DFT results

Calculations on ordered Sc0.5In0.25Ga0.25N in R-3m, #166 with GGA-PBEsol yield an E_form of -1.01 eV per atom.
Calculations on AgAu in Pmmn, #59 with r²SCAN yield an E_form of -0.05 eV per atom. Experiment gives Ag0.5Au0.5 (alloy, Fm-3m) a formation enthalpy of -0.95 kcal/mol (solid solution).
Calculations on PbInNaO4 in I-4, #82 with SCAN (remark: doubtful: it includes the strain energy of another functional's geometry) yield an E_form of -1.25 eV per atom.
Calculations on PtRhRuW in Pmmm, #47 with optB88-vdW yield an E_form of -0.19 eV per atom.
Calculations on VZr2CN2 in Cm, #8 with GGA-PBEsol yield an E_form of -0.96 eV per atom.
With DFT-LDA, we obtain for Y2PtCu in Amm2 (remark: doubtful: it includes the strain energy of another functional's geometry) an E_form of -0.76 eV per atom.
Calculations on Ga2In2Ba in I4/mmm, #139 with r²SCAN yield an E_form of -0.51 eV per atom.
Calculations on RbO3 in P21, #4 with r2SCAN+rVV10 yield an E_form of -0.64 eV per atom.
Calculations on TaLaBa2O6 in R-3, #148 with r2SCAN+D3(BJ) yield an E_form of -3.42 eV per atom.
Calculations on Pt2CuAl in Fm-3m with RPA@r2SCAN yield an E_form of -0.69 eV per atom.
With HSE06+D3(BJ), we obtain for MgTaI4 in R-3m an E_form of -0.84 eV per atom.
With r2SCAN+D3(BJ)-ATM, we obtain for Rb2Cs2OI2 in I4/mmm, #139 an E_form of -1.65 eV per atom.
With r2SCAN+SOC, we obtain for Cd4SnSe5 in I-4, #82 an E_form of -0.61 eV per atom.
With DFT-LDA, we obtain for GaTi2N in P63/mmc, #194 an E_form of -1.48 eV per atom.
Calculations on ordered In0.8Ga0.2P0.6As0.4 in Imm2, #44 with GGA-PBEsol yield an E_form of -0.22 eV per atom.
With DFT-LDA, we obtain for V2RuTa3N6 in P-6, #174 an E_form of -1.06 eV per atom.
Calculations on AlCuY2 in P4/mmm, #123 with r²SCAN yield an E_form of -0.35 eV per atom.
With HSE, we obtain for VRuHfN3 in Imm2, #44 (remark: doubtful: a missing or small moment may come from starting with too little spin, or none) an E_form of -0.74 eV per atom.
With r²SCAN, we obtain for AlAg2Eu2 in Immm, #71 an E_form of -0.34 eV per atom.
With r²SCAN, we obtain for Zn3Pb2Se3Te2 in R3m, #160 an E_form of -0.53 eV per atom.
With r²SCAN, we obtain for ZrTi2Ru in P4/mmm an E_form of -0.38 eV per atom.
With HSE, we obtain for ordered GaP0.25As0.25Sb0.5 in Pmm2, #25 an E_form of -0.31 eV per atom.
Calculations on AlHg2AgSe2S2 in Cm, #8 with PET-MAD-S 1.6 (machine-learned potential) yield an E_form of -0.47 eV per atom.
With r²SCAN, we obtain for Mg2Sb2SeS3I2 in Cm an E_form of -0.90 eV per atom.